Calculations on Li$_2$Ba$_2$CeO$_5$ (C2/m) with DD-r²SCANH with spin-orbit coupling yield a difference between the lowest direct and fundamental band gaps (E$_{dir}$ − E$_g$) in DD-r2SCANH of 0.01 eV.
Calculations on chalcopyrite CuGaS$_2$ (I-42d) with DD-r²SCANH with spin-orbit coupling yield a difference between the lowest direct and fundamental band gaps (E$_{dir}$ − E$_g$) in DD-r2SCANH of 0.00 eV.
Calculations on MgGa2Ge2O8 (P-3) with DD-r²SCANH with spin-orbit coupling yield a difference between the lowest direct and fundamental band gaps (E$_{dir}$ − E$_g$) in DD-r2SCANH of 0.17 eV.
Calculations on double perovskite Ba$_2$ZnWO$_6$ with DD-r²SCANH with spin-orbit coupling yield a difference between the lowest direct and fundamental band gaps (E$_{dir}$ − E$_g$) in DD-r2SCANH of 0.09 eV.
Calculations on chalcopyrite CuBS$_2$ with DD-r²SCANH with spin-orbit coupling yield a difference between the lowest direct and fundamental band gaps (E$_{dir}$ − E$_g$) in DD-r2SCANH of 0.00 eV.
With DD-r²SCANH with spin-orbit coupling, we obtain for monoclinic Cu2SiS3 (Cc) a difference between the lowest direct and fundamental band gaps (E$_{dir}$ − E$_g$) in DD-r2SCANH of 0.00 eV.
With DD-r²SCANH with spin-orbit coupling, we obtain for Hf3TiO8 (I-42m) a difference between the lowest direct and fundamental band gaps (E$_{dir}$ − E$_g$) in DD-r2SCANH of 0.17 eV.
Calculations on scheelite-type AgReO$_4$ with DD-r²SCANH with spin-orbit coupling yield a difference between the lowest direct and fundamental band gaps (E$_{dir}$ − E$_g$) in DD-r2SCANH of 0.15 eV.
Calculations on MoO$_3$ (P31m) with DD-r²SCANH with spin-orbit coupling yield a difference between the lowest direct and fundamental band gaps (E$_{dir}$ − E$_g$) in DD-r2SCANH of 0.35 eV.
With DD-r²SCANH with spin-orbit coupling, we obtain for AgZn$_2$InTe$_4$ (I-42m) a difference between the lowest direct and fundamental band gaps (E$_{dir}$ − E$_g$) in DD-r2SCANH of 0.00 eV.
With DD-r²SCANH with spin-orbit coupling, we obtain for RbBr$_3$ (Pnma) a difference between the lowest direct and fundamental band gaps (E$_{dir}$ − E$_g$) in DD-r2SCANH of 0.05 eV.
With DD-r²SCANH with spin-orbit coupling, we obtain for Li$_3$Ta$_2$VO$_9$ (P3c1) a difference between the lowest direct and fundamental band gaps (E$_{dir}$ − E$_g$) in DD-r2SCANH of 0.10 eV.
Calculations on Ba(SeH)$_2$ (P-1) with DD-r²SCANH with spin-orbit coupling yield a difference between the lowest direct and fundamental band gaps (E$_{dir}$ − E$_g$) in DD-r2SCANH of 0.05 eV.
Calculations on ZnZr(BO$_3$)$_2$ (R-3) with DD-r²SCANH with spin-orbit coupling yield a difference between the lowest direct and fundamental band gaps (E$_{dir}$ − E$_g$) in DD-r2SCANH of 0.02 eV.
Calculations on Cs2BaSnTe4 (I-42m) with DD-r²SCANH with spin-orbit coupling yield a difference between the lowest direct and fundamental band gaps (E$_{dir}$ − E$_g$) in DD-r2SCANH of 0.29 eV.
With DD-r²SCANH with spin-orbit coupling, we obtain for Li5BiO5 (C2/m) a difference between the lowest direct and fundamental band gaps (E$_{dir}$ − E$_g$) in DD-r2SCANH of 0.61 eV.